[r²SCAN+U] monoclinic copper diselenite (P21/c): magnetization M = 0.00 Bohr magnetons per atom
[r²SCAN] monoclinic K3CdF6 (P21/c): magnetization M = 0.10 Bohr magnetons per atom
[r²SCAN+U] cubic Sr2NiAsO6 (Fm-3m): magnetization M = 0.30 Bohr magnetons per atom
[r²SCAN+rVV10] orthorhombic Tl2Pu2Cl7 (Cmmm): magnetization M = 1.00 Bohr magnetons per atom
[r²SCAN+U] tetragonal RaAc2Mn2O7 (I4/mmm): magnetization M = 0.67 Bohr magnetons per atom
[r²SCAN+rVV10] hexagonal TaMoSe4 (P-6m2): magnetization M = 0.12 Bohr magnetons per atom
[r²SCAN+U] trigonal K3V2MoO8 (P-3m1): magnetization M = 0.00 Bohr magnetons per atom
[r²SCAN] orthorhombic LiEu3O4 (Pnma): magnetization M = 2.50 Bohr magnetons per atom
[r²SCAN] Ba5Ca6 (Immm): magnetization M = 0.01 Bohr magnetons per atom
[r²SCAN+rVV10] orthorhombic Rb2KPdO2 (Pnnm): magnetization M = 0.00 Bohr magnetons per atom
[r²SCAN] HfFe4Sn (F-43m): magnetization M = 1.58 Bohr magnetons per atom
[r²SCAN+U] monoclinic Ba2Cr2Ti4O13 (C2/m): magnetization M = 0.00 Bohr magnetons per atom
[r²SCAN+U] rhombohedral Ba4Mn3ZrO12 (R-3m): magnetization M = 0.00 Bohr magnetons per atom
[r²SCAN] rhombohedral Y3Fe7Cu2 (R-3m): magnetization M = 1.25 Bohr magnetons per atom
[r²SCAN+U+rVV10] monoclinic NaFe2Br6 (C2): magnetization M = 0.00 Bohr magnetons per atom
[r²SCAN+rVV10] trigonal Cs3Mg2PuBr9 (P-3m1): magnetization M = 0.40 Bohr magnetons per atom
[r²SCAN] cubic Ni3Sb (Pm-3m): magnetization M = 0.10 Bohr magnetons per atom
[r²SCAN] GdRuO4 (P-1): magnetization M = 0.58 Bohr magnetons per atom
[r²SCAN+rVV10] orthorhombic RbCe2CuS4 (Cmcm): magnetization M = 0.00 Bohr magnetons per atom
[r²SCAN] orthorhombic Fe2Ni5Si (Pbam): magnetization M = 1.15 Bohr magnetons per atom
[r²SCAN+U] Tl2CuCoF6 (I4/mmm): magnetization M = 0.20 Bohr magnetons per atom
[r²SCAN] orthorhombic KV2S3 (Cmcm): magnetization M = 0.17 Bohr magnetons per atom
[r²SCAN+rVV10] orthorhombic Cs2CrS3 (Cmce): magnetization M = 0.33 Bohr magnetons per atom
[r²SCAN+U] orthorhombic nickel chromate (Cmcm): magnetization M = 0.00 Bohr magnetons per atom
[r²SCAN] monoclinic Na2CuMnS4 (C2): magnetization M = 0.25 Bohr magnetons per atom
[r²SCAN] orthorhombic MoCr2Si (Ama2): magnetization M = 0.00 Bohr magnetons per atom
[r²SCAN+rVV10] ScUTe3 (Cmcm): magnetization M = 0.59 Bohr magnetons per atom
[r²SCAN+rVV10] hexagonal Sr6AlSb2 (P-62m): magnetization M = 0.11 Bohr magnetons per atom
[r²SCAN+rVV10] monoclinic C4H4CoN2O10V4 (P21/m): magnetization M = 0.20 Bohr magnetons per atom
[r²SCAN] trigonal V6CrAl2 (P-3m1): magnetization M = 0.00 Bohr magnetons per atom
[r²SCAN+U] rhombohedral CrVF6 (R-3): magnetization M = 0.62 Bohr magnetons per atom
[r²SCAN] monoclinic SrPuGeO5 (C2/c): magnetization M = 0.50 Bohr magnetons per atom